{"formula": "indium", "sg": "I4/mmm", "case": "+1.5% biaxial strain in the (110) plane, other dimensions held", "xc": "r2SCAN", "electron-phonon coupling constant λ": 1.428, "electrons' mean free path at 300 K [nm]": 6.209, "experiment": "unstrained In (I4/mmm): electron–phonon coupling constant 0.805 (tunnelling)"}